First-principles data

Compound	Symmetry	Case	Method	Electron effective mass [m_e]
orthorhombic Zn2MgO3	Cmc2_1, No. 36	+1.5% shear strain between [010] and [100]	LDA+U	0.27
cubic double perovskite GaSr2SbO6	-	-	DFT-PBEsol	0.19